First-principles data

O-vacancy defect near the interface of an amorphous Al2O3 film on amorphous InGaZnO4, layer: amorphous Al2O3, distance from interface 2: 0.4 Å, bonded atoms: 2 Al + 2 In | r2SCAN meta-GGA (remark: one site in one model; shallow levels aren't counted; includes a wider rearrangement of the stack; a lower structure may be missing) | stable charge across the gap of amorphous InGaZnO4: 2 e
substitutional Sn on the Ga site plus added H near the a-SiO2/a-InGaZnO4 heterointerface (interface model 2), 2.5 Å from interface 1 on the amorphous InGaZnO4 side | r2SCAN meta-GGA (remark: one site in one model; shallow levels aren't counted; includes a wider rearrangement of the stack) | stable charge across the gap of amorphous InGaZnO4: 2 e